Calculated properties

[HSE06] AlGa₂InAs₃P (space group No. 8) (remark: doubtful: it includes the strain energy of another functional's geometry): E_mix (ref. InGa₂AlP₄ and InGa₂AlAs₄, both P4̄2m) = 5.340 meV per atom